Simulation summary

Ir in place of one Si atom 4.5 Å below the Si-terminated IrSi(011) surface, axes b < a < c by rev-vdW-DF2 (remark: a whole plane shifted sideways, so it may depend on the slab's size) -> h_Ir above the clean-surface top atomic plane -4.44 Å, Ir offset from the lattice site 0.55 Å, Ir–Ir separation to the closest iridium atom 2.50 Å, Ir–Si NN distance 2.71 Å, net Bader charge of Ir -0.09 e, max. host atom displacement 0.69 Å